Relaxed structures from a DFT study of Ni(dmap)2 adsorbed on Al/Ni-terminated NiAl(110) precovered with 7.3 CH3 per nm²

They can include metastable forms and reference structures, such as a clean host or a free molecule. Learned potentials proposed many of the starting structures, and made any amorphous part.

A slab (Al56C22H60N2Ni57O2, net moment 1 μB), relaxed in rev-vdW-DF2 with the first 56 atoms held:
199
Lattice="14.112 0 0 -4.704 11.6418 0 0 0 27.5" pbc="T T F"
Ni 0 0 6
Ni 7.056 0 6
Al 4.704 0.832 6
Al 11.76 0.832 6
Ni 2.352 1.663 6
Ni 9.408 1.663 6
Al 0 2.495 6
Al 7.056 2.495 6
Ni 4.704 3.326 6
Ni 11.76 3.326 6
Al 2.352 4.158 6
Al 9.408 4.158 6
Ni 0 4.989 6
Ni 7.056 4.989 6
Al -2.352 5.821 6
Al 4.704 5.821 6
Ni 2.352 6.652 6
Ni 9.408 6.652 6
Al 0 7.484 6
Al 7.056 7.484 6
Ni -2.352 8.316 6
Ni 4.704 8.316 6
Al 2.352 9.147 6
Al 9.408 9.147 6
Ni 0 9.979 6
Ni 7.056 9.979 6
Al -2.352 10.81 6
Al 4.704 10.81 6
Ni 3.528 0 8.037
Ni 10.584 0 8.037
Al 1.176 0.832 8.037
Al 8.232 0.832 8.037
Ni 5.88 1.663 8.037
Ni 12.936 1.663 8.037
Al 3.528 2.495 8.037
Al 10.584 2.495 8.037
Ni 1.176 3.326 8.037
Ni 8.232 3.326 8.037
Al -1.176 4.158 8.037
Al 5.88 4.158 8.037
Ni 3.528 4.989 8.037
Ni 10.584 4.989 8.037
Al 1.176 5.821 8.037
Al 8.232 5.821 8.037
Ni -1.176 6.652 8.037
Ni 5.88 6.652 8.037
Al 3.528 7.484 8.037
Al 10.584 7.484 8.037
Ni 1.176 8.316 8.037
Ni 8.232 8.316 8.037
Al -1.176 9.147 8.037
Al 5.88 9.147 8.037
Ni -3.528 9.979 8.037
Ni 3.528 9.979 8.037
Al 1.176 10.81 8.037
Al 8.232 10.81 8.037
Al 4.695 0.781 9.988
Al 11.73 0.847 10.044
Ni 2.334 1.642 10.045
Al 7.053 2.489 10.003
Ni 4.721 3.33 10.028
Al 2.356 4.134 10.035
Ni 7.04 5.021 10.042
Al 0.04 7.447 9.994
Ni -2.28 8.325 10.047
Al 9.436 9.166 10.018
Al -2.309 10.803 10.026
Al 4.682 10.791 9.978
Ni 2.314 11.585 10.017
Ni 0.02 0.002 10.096
Al -0.053 2.471 10.083
Al 9.407 4.176 10.099
Al -2.337 5.817 10.091
Al 4.715 5.817 10.12
Ni 9.399 6.719 10.05
Al 7.063 7.514 10.05
Al 2.344 9.113 10.115
Ni 0.007 9.926 10.11
Ni 7.08 10.004 10.077
Ni 9.437 1.725 10.173
Ni -0.032 4.923 10.152
Ni 2.425 6.633 10.152
Ni 4.682 8.264 10.173
Ni 11.721 3.351 10.353
Ni 5.813 1.549 11.873
Ni -3.441 10.016 11.909
Ni 5.724 11.595 11.908
Al 8.118 0.841 11.982
Ni 12.803 1.616 11.986
Al 3.6 2.428 12.032
Ni 1.2 3.257 11.958
Ni 8.053 3.329 12.002
Ni 10.537 5.113 12.039
Al 1.222 5.759 12.018
Al 8.272 5.869 12.049
Ni -1.097 6.809 11.973
Ni 1.006 8.372 11.996
Ni 8.33 8.446 12.033
Al 5.921 9.133 12.045
Ni 3.504 10.042 11.972
Ni -1.095 11.59 11.959
Al 5.876 4.167 12.104
Ni 3.524 4.842 12.069
Ni 6.013 6.66 12.073
Al 10.655 7.527 12.063
Al 8.269 10.832 12.146
Al 1.277 0.798 12.182
Al 10.447 2.531 12.443
Al -1.2 4.183 12.416
Al 3.546 7.434 12.356
Al 1.158 10.832 12.712
Al -1.294 9.267 12.768
C 0.423 6.894 13.571
C 5.09 10.295 13.617
C 12.767 0.352 13.845
H 12.736 1.469 13.889
C 1.345 2.035 13.859
H 1.319 3.155 13.853
C 7.173 3.595 13.879
C 10.018 5.839 13.907
H -0.611 6.761 13.947
H 0.782 7.876 13.944
H 4.009 10.169 13.867
C 3.578 4.321 14.032
C 8.501 8.931 14.003
H 5.357 11.308 13.972
C 6.321 6.661 14.065
H 6.17 3.906 14.249
H 1.008 6.149 14.151
H 2.29 1.758 14.35
H 7.3 2.583 14.266
H 3.825 3.282 14.321
H 8.997 5.794 14.327
H 10.41 6.801 14.286
H 9.393 9.518 14.259
H 5.606 9.592 14.301
H 11.872 0.028 14.387
H 13.646 0.059 14.428
H 7.866 4.259 14.413
H 10.586 5.052 14.417
C 3.313 7.684 14.37
H 6.285 7.689 14.447
H 0.515 1.769 14.523
C 10.143 2.331 14.462
C -1.051 4.233 14.463
H 2.603 4.535 14.499
H 4.323 4.951 14.537
H 5.505 6.108 14.545
H 7.254 6.245 14.471
H 8.606 7.944 14.472
H 7.644 9.424 14.489
H 2.59 8.478 14.599
O -1.162 9.206 14.631
O 1.174 10.847 14.592
H 7.539 0.454 14.676
H 9.345 1.597 14.662
H -0.016 4.37 14.811
H 2.965 6.752 14.841
H 9.81 3.28 14.905
H 12.694 3.3 14.914
H -1.648 5.053 14.892
H 4.265 7.945 14.851
H 11.033 1.998 15.015
H 5.597 1.708 15.126
H -3.369 11.157 15.129
H -1.937 7.343 15.153
C 2.096 11.622 15.36
C -1.571 8.271 15.631
H 10.49 8.912 15.717
Ni -0.588 10.791 15.689
H 3.631 10.153 15.825
C 6.022 1.143 15.969
H 3.554 2.152 15.97
H 0.448 7.539 16.05
C -3.424 11.213 16.225
C 2.874 10.748 16.346
C -2.744 8.894 16.375
H 1.494 0.603 16.532
H 6.685 1.82 16.547
C -0.427 7.922 16.587
H 9.666 10.943 16.559
N 4.87 0.713 16.807
H 2.204 10.037 16.849
N -2.416 10.296 16.786
C 3.964 1.875 16.946
H -0.111 8.822 17.143
H 3.389 11.366 17.099
H -0.76 7.154 17.305
H -3.007 8.29 17.26
H 4.507 2.746 17.363
H 3.138 1.625 17.624
C 5.325 0.352 18.171
H 1.199 11.068 18.162
C -2.434 10.398 18.253
H 5.953 1.163 18.59
H -2.27 11.438 18.557
H -1.647 9.766 18.687
H -3.413 10.076 18.659
H 4.456 0.217 18.823
